Simulation summary

With harmonic transition-state theory on RPBE//rev-vdW-DF2, we obtain for N2H4* + F* → NH2NH* + HF* on Rh(111) (9.9 F/nm² precoverage) (supercell area of 1.01 nm²) a log10 of the site-normalized forward rate constant in s⁻¹ at unit coverages, 200 °C of 7.9, a log10 of the site-normalized forward rate constant in s⁻¹ at unit coverages, 300 °C of 8.8 and a log10 of the site-normalized forward rate constant in s⁻¹ at unit coverages, 400 °C of 9.4.

With harmonic transition-state theory on rev-vdW-DF2, we obtain for Ir(acac)2 → Ir(CH3C(O)CHC(CH2)O)(acac) + H (all species adsorbed on Ir(100)) (acac: acetylacetonate) (remark: this method missed its lab check on barriers; the barrier may be far too high, as the path may not begin at the reactant's lowest pose) a log10 of the forward rate coefficient in s⁻¹ at 200 °C of 2.3, a log10 of the forward rate coefficient in s⁻¹ at 300 °C of 3.9, a log10 of the forward rate coefficient in s⁻¹ at 400 °C of 5.0 and a log10 of the reverse reaction rate per site in s⁻¹ at unit coverages and 300 °C of -2.2.

With harmonic transition-state theory on r2SCAN+rVV10//rev-vdW-DF2, we obtain for SiH2Cl2(ads) → SiHCl2(ads) + H(ads) on Si-terminated CoSi2(111), PF3-precovered at 1.8 nm⁻² (supercell area of 1.12 nm²) (remark: the same calculation in rev-vdW-DF2 missed its lab check on clean surfaces' barriers) a log10 of the forward rate coefficient in s⁻¹ at 200 °C of 7.2, a log10 of the forward rate coefficient in s⁻¹ at 300 °C of 8.0, a log10 of the forward rate coefficient in s⁻¹ at 400 °C of 8.6, a log10 of the reverse reaction rate per site in s⁻¹ at unit coverages and 300 °C of -1.7 and a log10 of the reactive uptake coefficient at 300 °C, excluding site blocking by the layer of -4.3.

With harmonic transition-state theory on optB88-vdW//rev-vdW-DF2, we obtain for the reaction Al(Me-amd)Cl* → Al(Me-amd)* + Cl* on Al/Cu-terminated θ-CuAl2(101) (Me-amd: N,N'-dimethylacetamidinate) (remark: the same calculation in rev-vdW-DF2 missed its lab check on barriers) a log10 of the forward rate coefficient in s⁻¹ at 200 °C of 9.7, a log10 of the forward rate coefficient in s⁻¹ at 300 °C of 10.4, a log10 of the forward rate coefficient in s⁻¹ at 400 °C of 10.8 and a log10 of the reverse reaction rate per site in s⁻¹ at unit coverages and 300 °C of 13.0.

Calculations on the reaction tmeda* → CH3N(CH2)CH2CH2N(CH3)CH3* + H* on Al-terminated NiAl(100) (tmeda: tetramethylethylenediamine) with harmonic transition-state theory on optB88-vdW//rev-vdW-DF2 (remark: the same calculation in rev-vdW-DF2 missed its lab check on barriers) yield a log10 of the forward rate coefficient in s⁻¹ at 200 °C of 1.7, a log10 of the forward rate coefficient in s⁻¹ at 300 °C of 3.6, a log10 of the forward rate coefficient in s⁻¹ at 400 °C of 5.1, a log10 of the reverse reaction rate per site in s⁻¹ at unit coverages and 300 °C of -4.0 and a log10 γ at 300 °C, γ = reaction probability per gas-surface collision of -0.6.

With harmonic transition-state theory on RPBE//rev-vdW-DF2, we obtain for CH3CH2I* → C2H5* + I* on Ru(0001) precovered with 2.9 PF3/nm² (supercell area of 1.02 nm²) a log10 of the forward rate coefficient in s⁻¹ at 200 °C of 4.6, a log10 of the forward rate coefficient in s⁻¹ at 300 °C of 5.9, a log10 of the forward rate coefficient in s⁻¹ at 400 °C of 6.9 and a log10 of the reverse reaction rate per site in s⁻¹ at unit coverages and 300 °C of -4.3.

Calculations on AlH2I* → AlH2* + I*, Al/Cu-terminated η2-CuAl(001), axes b < c < a with harmonic transition-state theory on optB88-vdW//rev-vdW-DF2 (remark: the same calculation in rev-vdW-DF2 missed its lab check on barriers) yield a log10 of the forward rate coefficient in s⁻¹ at 200 °C of 11.2, a log10 of the forward rate coefficient in s⁻¹ at 300 °C of 11.3, a log10 of the forward rate coefficient in s⁻¹ at 400 °C of 11.5, a log10 of the reverse reaction rate per site in s⁻¹ at unit coverages and 300 °C of 9.8 and a log10 γ at 300 °C, γ = reaction probability per gas-surface collision of 0.0.

Calculations on the reaction MoO2Br2(a) + Si(a) → MoO2Br(a) + SiBr(a) on Mo/Si-terminated (110) tetragonal MoSi2 with harmonic transition-state theory on rev-vdW-DF2 (remark: this method missed its lab check on barriers) yield a log10 of the site-normalized forward rate constant in s⁻¹ at unit coverages, 200 °C of 5.0, a log10 of the site-normalized forward rate constant in s⁻¹ at unit coverages, 300 °C of 6.5, a log10 of the site-normalized forward rate constant in s⁻¹ at unit coverages, 400 °C of 7.6 and a log10 of the reverse reaction rate per site in s⁻¹ at unit coverages and 300 °C of 9.5.

With harmonic transition-state theory on optB88-vdW//rev-vdW-DF2, we obtain for the surface reaction Si2Cl6* → SiCl2SiCl3* + Cl* over NiSi(111) (Ni/Si termination) at a Me-amd coverage of 1.9 per nm² (1.54 nm² cell, Me-amd: N,N'-dimethylacetamidinate) (remark: the same calculation in rev-vdW-DF2 missed its lab check on clean surfaces' barriers; the search may have missed a lower arrangement of the layer; may be too fast, as any rise to the separated fragments isn't counted) a log10 of the forward rate coefficient in s⁻¹ at 200 °C of 7.8, a log10 of the forward rate coefficient in s⁻¹ at 300 °C of 8.7, a log10 of the forward rate coefficient in s⁻¹ at 400 °C of 9.3 and a log10 of the reactive uptake coefficient at 300 °C, excluding site blocking by the layer of -0.7.

Calculations on the reaction CH3CH2OH* → CH3CH2O* + H* on Mo(110) precovered with 2.7 CH2CHCH2 per nm² (1.12 nm² cell) with harmonic transition-state theory on RPBE//rev-vdW-DF2 (remark: the reactant is unbound in this method, so this means little) yield a log10 of the forward rate coefficient in s⁻¹ at 200 °C of 11.2, a log10 of the forward rate coefficient in s⁻¹ at 300 °C of 11.5 and a log10 of the forward rate coefficient in s⁻¹ at 400 °C of 11.8.

Calculations on C2H2* → CHC* + H* on the Si/Ti-terminated C54-TiSi2(131) surface (lattice parameters a < b < c) with harmonic transition-state theory on optB88-vdW//rev-vdW-DF2 (remark: the same calculation in rev-vdW-DF2 missed its lab check on barriers) yield a log10 of the forward rate coefficient in s⁻¹ at 200 °C of 0.5, a log10 of the forward rate coefficient in s⁻¹ at 300 °C of 2.8, a log10 of the forward rate coefficient in s⁻¹ at 400 °C of 4.5, a log10 of the reverse reaction rate per site in s⁻¹ at unit coverages and 300 °C of 6.6 and a log10 γ at 300 °C, γ = reaction probability per gas-surface collision of 0.0.